Calculated properties

a-SiO2 slab with 4.1 surface OH per nm², MoCl5 adsorbed on a full inhibitor layer of (dimethylamino)trimethylsilane (bound by SiMe3(NMe2) + H* → SiC3H9* + C2H7N; 2.8 per nm²), lateral cell area: 1.45 nm²
functional: transition-state theory on optB88-vdW//r2SCAN+rVV10
remark: not checked against measurements; one patch of a glass that a learned potential made; the slab has a lower form; with estimated vibrations
log10 of the rate constant of molecular desorption in s⁻¹ (250 °C): 10.6
log10 of the rate constant of molecular desorption in s⁻¹ (400 °C): 12.0
log10 of the rate constant of molecular desorption in s⁻¹ (550 °C): 12.8

Si(110) surface with each topmost Si atom capped by one hydrogen atom, SiH4 adsorbed, lateral cell area: 1.25 nm²
functional: transition-state theory on rev-vdW-DF2//r2SCAN+rVV10
remark: not checked against measurements
log10 of the rate constant of molecular desorption in s⁻¹ (150 °C): 12.9
log10 of the rate constant of molecular desorption in s⁻¹ (250 °C): 13.0
log10 of the rate constant of molecular desorption in s⁻¹ (350 °C): 13.1
log10 of the rate constant of molecular desorption in s⁻¹ (450 °C): 13.1

bare TiN(100) slab, tricarbonyl(cycloheptatriene)molybdenum adsorbed on a full inhibitor layer of butanethiol (bound by BuSH → C4H9S* + ½ H2; 5.6 per nm²), less one molecule per cell,, lateral cell area: 1.78 nm²
functional: transition-state theory on r2SCAN+rVV10
remark: not checked against measurements; the reference layer relaxed to a lower form; with estimated vibrations
log10 of the rate constant of molecular desorption in s⁻¹ (150 °C): 12.4

bare ruthenium(0001), bis(ethylcyclopentadienyl)ruthenium adsorbed on a full inhibitor layer of butanoic acid (bound by nPrCOOH → C4H7O2* + ½ H2; 6.3 per nm²), lateral cell area: 1.57 nm²
functional: transition-state theory on optB88-vdW//r2SCAN+rVV10
remark: not checked against measurements; with estimated vibrations
log10 of the rate constant of molecular desorption in s⁻¹ (150 °C): 10.8
log10 of the rate constant of molecular desorption in s⁻¹ (250 °C): 12.2